Computed values

Within PBEsol, a S substitutional on N (site 3 of 3) in HfZrTiN3 (C2) (on 1 of 15 sublattice sites) is found to have a substitution energy of 2.25 eV.

Mg4ZnO5 (Immm) was studied in PBE, where its ΔHf equals -2.45 eV per atom.

A sheet of PbZnO2 (P4mm) (3 layers) was studied in PBE (remark: doubtful), where its IP equals 4.12 eV.

Within MACE-MPA-0 (machine-learned potential), Pd4SeO3 (I-42m) is found to have a ΔHf of -0.41 eV per atom.

HfTaN2(11-20) (P-6m2) (4.5 Å thick film) was studied in LDA, where its workfunction equals 3.71 eV.

PbB2C2 (I4/mcm) was studied in PBEsol, where its ΔHf equals 0.39 eV per atom.

TaNb3P4 (Pmm2) was studied in revTPSS (remark: doubtful: it includes the strain energy of another functional's geometry), where its ΔHf equals -1.04 eV per atom.

Ba2ZrTiO6 (P4/mmm) was studied in PBE, where its V/N equals 14.1 Å³/atom.